Computed values

When Mg5Au (space group P4/mmm) is calculated with MACE-MPA-0 (machine-learned potential) (remark: without LO-TO splitting), the ω_max(Γ) is 230 cm-1.